Task: estimate the DFT (r2SCAN) result for Hf2TiNi4As4 (space group Pm, monoclinic).
Answer: field gradient Vzz (Ti) -2.16 ×10²¹ V/m², field gradient's asymmetry (Ti) 0.41, quadrupole coupling size (Ti) 12.9 MHz and highest NQR line (Ti) 2.71 MHz

Task: estimate the DFT (r2SCAN) result for Pa3SiN6 (space group Cmc21, orthorhombic).
Answer: magnetisation 0.086 T

Q: What does DFT (r2SCAN) give for Ti2Ni2Ag (space group P4/mbm, tetragonal)?
A: The interband ε2 (3 eV) is 17 and the interband ε2 (5 eV) is 6.8.

Q: What does hybrid DFT (HSE06) give for KMn3AlO8 (space group Cm, monoclinic)?
A: The calculated least direct gap is 3.30 eV.

Q: What does DFT (r2SCAN) give for CuAl (space group Cm, monoclinic)?
A: The bulk modulus is 128 GPa.

Q: What does DFT (r2SCAN) give for SrLa3Ir8 (space group R3m, rhombohedral)?
A: The plasma frequency is 2.71 eV, the rms Fermi velocity is 2.59 ×10⁵ m/s, the resistivity times mean free path is 19.3 ×10⁻¹⁶ Ω m², the lowest plasma frequency is 2.57 eV, the highest plasma frequency is 2.77 eV and the resistivity times mean free path along best axis is 18.4 ×10⁻¹⁶ Ω m².

Task: estimate the DFT (r2SCAN) result for Nb4V3Mo4 (space group C2/m, monoclinic).
Answer: interband ε2 (3 eV) 20 and interband ε2 (5 eV) 16

Q: What does DFT (r2SCAN) give for AcPdAs (space group P63/mmc, hexagonal)?
A: The states at Fermi level with spin-orbit coupling is 0.08 per eV per atom.